Q: What does vdW-DF-cx give for Ti4CuC2Sb (space group P-6m2)?
A: The E$_{f}$ is -0.6 eV atom⁻¹.

Task: estimate the AM05 result for tetragonal TiNbVBi (space group I4/mmm) (remark: doubtful: it includes the strain energy of another functional's geometry).
Answer: excess enthalpy over a mechanical mixture of P4/mmm Ti$_{2}$VBi and P4/mmm Nb$_{2}$VBi -2.980 meV atom⁻¹

Task: estimate the MACE-MPA-0 (machine-learned potential) result for rhombohedral SrMgAuAg (space group R3m).
Answer: Hill shear modulus 19.33 GPa, aggregate Young's modulus Y (VRH) 49.16 GPa, single-crystal elastic constant C11 76.32 GPa, single-crystal elastic constant C12 31.03 GPa, single-crystal elastic constant C13 19.54 GPa and single-crystal elastic constant C33 44.95 GPa

Q: What does mBEEF give for B2 MnPd ((110) in-plane biaxial strain of -1%) (remark: not the ground state)?
A: The net spin moment is 2.3 μB per atom.

Q: What does MVS give for RbHgAuS2 (space group Cmme)?
A: The effective mass of electrons is 0.54 m_0.

Task: estimate the OFR2 result for tetragonal ordered YHg$_{0.75}$Zn$_{0.25}$ (space group P4/mmm) (at p = 8 GPa).
Answer: atomic volume 22 Å³/atom

Q: What does HISS give for tetragonal zinc indium selenide (ZnIn$_{2}$Se$_{4}$) (space group P$\bar{4}$2m)?
A: The effective mass of electrons is 0.16 m_0.

Task: estimate the r2SCAN+D3(BJ) result for tetragonal NaLiCuPS$_{4}$ (space group I$\bar{4}$) ((001) in-plane biaxial strain of +1.6%).
Answer: static k value 9

Task: estimate the r2SCAN+D3(BJ) result for tetragonal TaTiW$_{4}$Mo$_{2}$ (space group P$\bar{4}$m2).
Answer: E$_{f}$ -0.1 eV atom⁻¹

Task: estimate the DFT-PBEsol result for monoclinic Mg$_{3}$Te$_{2}$S (space group Cc) ((001) in-plane biaxial strain of +0.75%).
Answer: atomic volume 30 Å³/atom

Task: estimate the DFT-HSE06 result for tetragonal BaCu$_{2}$AlS$_{4}$ (space group I$\bar{4}$2m).
Answer: theoretical bandgap 0.0 eV

Q: What does DFT-r2SCAN give for rhombohedral Zn$_{2}$HfSnO$_{6}$ (space group R3)?
A: The atomic volume is 11 Å³/atom.